Task: estimate the PET-OMat-S (machine-learned potential) result for hexagonal SnCu2Pd (space group P-6m2, #187).
Answer: volume 17.2 Å³/atom

Task: estimate the rigid-ion Morse (force field) result for CaSrTi2O6 (space group Pmm2) (remark: doubtful).
Answer: volume 11.7 Å³/atom